{"compound": "isolated slab with 6 metal-atom layers built from bulk antipolar Pbca HfO2 in the (100) orientation", "system": "hkl in the 10.0 × 5.2 × 5.0 Å cell setting, 2 NH3/26 Å² adsorbed on each face", "method": "r2SCAN+rVV10", "remark": "not checked against measurements", "mean cation Bader charge in cation layer 1 (counted from the surface, mean of both faces) [e]": 2.63, "mean cation Bader charge in cation layer 2 (counted from the surface, mean of both faces) [e]": 2.66, "mean cation Bader charge in cation layer 3 (counted from the surface, mean of both faces) [e]": 2.66}
{"compound": "a free-standing (001) film of 8 cation layers cut from polar orthorhombic (Pca21) Hf0.5Zr0.5O2", "system": "polar axis c, Hf and Zr in alternate planes, with 1 × (OH⁻ added on the positive face and H⁺ added on the negative face) per 26 Å² cell", "method": "r2SCAN+rVV10", "remark": "not checked against measurements", "mean cation Bader charge in cation layer 1 (counted from the polarization's positive face) [e]": 2.63, "mean cation Bader charge in cation layer 2 (counted from the polarization's positive face) [e]": 2.67, "mean cation Bader charge in cation layer 3 (counted from the polarization's positive face) [e]": 2.67, "mean cation Bader charge in cation layer 4 (counted from the polarization's positive face) [e]": 2.67, "mean cation Bader charge in cation layer 5 (counted from the polarization's positive face) [e]": 2.67, "mean cation Bader charge in cation layer 6 (counted from the polarization's positive face) [e]": 2.67}
{"compound": "substrate-free ZrO2 film 5 cation layers thick, cut parallel to the (101) plane of the tetragonal P42/nmc crystal", "system": "hkl in the 3.6 × 3.6 × 5.2 Å cell setting, 3 H2O/45 Å² adsorbed on each face", "method": "r2SCAN+rVV10", "remark": "not checked against measurements", "mean cation Bader charge in cation layer 1 (counted from the surface, mean of both faces) [e]": 2.68, "mean cation Bader charge in cation layer 2 (counted from the surface, mean of both faces) [e]": 2.69, "mean cation Bader charge in cation layer 3 (counted from the surface, mean of both faces) [e]": 2.69}